Calculated properties

When SrAuZn₂Sn [I4mm] is calculated with AM05, the E_form is -0.42 eV atom⁻¹.

When Nb₂Co₃Ni₃ [C222] is calculated with DFT-PBEsol, the E_form is -0.21 eV atom⁻¹.

We ran PET-OMat-S (machine-learned potential) on NbCu₂ [I4/mmm] and found that its E_form is 0.08 eV atom⁻¹.

We ran SevenNet-l3i5 (machine-learned potential) on BaCaCdTe₃ [Cmcm] and found that its E_form is -1.29 eV atom⁻¹.

We ran PET-OMat-S (machine-learned potential) on Ni₄ZnAl₃ [P4/mmm] and found that its E_form is -0.56 eV atom⁻¹.

When NaLiIn₂Te₄ [I-4] is calculated with PET-OMAD-S+D3(BJ) (machine-learned potential), the E_form is -0.46 eV atom⁻¹.

When ScGaN₂ [Pmn2₁] is calculated with DFT-r2SCAN, the E_form is -1.19 eV atom⁻¹.

We ran DFT-r2SCAN on Sn₃Mg₃S₅Te [P3m1] and found that its E_form is -0.89 eV atom⁻¹.

When Ca₄In [I4/m] is calculated with DFT-PBEsol, the E_form is -0.21 eV atom⁻¹.

When La₂CdCuSi₂ [P-6m2] is calculated with DFT-HSE06, the E_form is -0.60 eV atom⁻¹.

When InGa₃Sb₂As₂ [R3m] is calculated with r2SCAN+D3(BJ), the E_form is -0.28 eV atom⁻¹.

When BaSrCa₂Sb₂O [I4mm] is calculated with WC (remark: doubtful: it includes the strain energy of another functional's geometry), the E_form is -1.70 eV atom⁻¹.

We ran r2SCAN+SOC on SbAlB₂P₄ [Pm] and found that its E_form is 0.07 eV atom⁻¹.

We ran DFT-HSE06 on SnPbSi₂ [R3m] and found that its E_form is 0.32 eV atom⁻¹.

When Ti₃C₂N [I4/mmm] is calculated with DFT-r2SCAN, the E_form is -1.38 eV atom⁻¹.

When Ti₄CN₃ [P2/m] is calculated with BEEF-vdW, the E_form is -1.32 eV atom⁻¹.